Simulation summary

[WC] AgIn (Pm-3m), on the lattice of AgCd: DOS within ~0.2 eV of EF = 0.375 states/eV per atom, average vF = 11.78 10⁵ m/s
[PBE] Co2NiS2Sn2 (C2/m, monoclinic): DOS within ~0.2 eV of EF = 0.862 states/eV per atom
[WC] Ba2O6PbSn (P4/mmm, tetragonal) (remark: doubtful): DOS within ~0.2 eV of EF = 0.093 states/eV per atom
[r²SCAN] D023-Ga3Zr: DOS within ~0.2 eV of EF = 0.218 states/eV per atom, melting point = 1477 K
[PBE+D3(BJ)] Se3Sn2Te3Zn2 (Cm, monoclinic) (remark: doubtful): DOS within ~0.2 eV of EF = 0.353 states/eV per atom
[PBEsol] CNdRh3 (Pm-3m, cubic), +1.5% biaxial strain in (001), no Poisson relaxation (remark: doubtful): DOS within ~0.2 eV of EF = 0.173 states/eV per atom
[PBE] Ni2OS (P3m1): DOS within ~0.2 eV of EF = 1.029 states/eV per atom, average vF = 2.853 10⁵ m/s
[WC] Ni2Si (Fm-3m, cubic): DOS within ~0.2 eV of EF = 0.709 states/eV per atom, average vF = 4.316 10⁵ m/s
[LDA] MgRh2ScY4 (R-3m, rhombohedral): DOS within ~0.2 eV of EF = 0.984 states/eV per atom
[PBE] CuCrSe2 (R-3m): DOS within ~0.2 eV of EF = 0.238 states/eV per atom, average vF = 4.053 10⁵ m/s, degree of spin polarisation around EF = 72.03 %, highest spin moment of any atom = 2.923 μ_B
[rev-vdW-DF2] Mo2S6Ti (C2/m, monoclinic): DOS within ~0.2 eV of EF = 0.340 states/eV per atom
[PBE] C4MgOs2Zr (P4mm, tetragonal), (110) in-plane biaxial strain of -1%: DOS within ~0.2 eV of EF = 0.499 states/eV per atom, energy difference ΔE with respect to the unstrained lattice = 2.079 meV per atom, average in-plane stress (tensile positive) = -2.653 GPa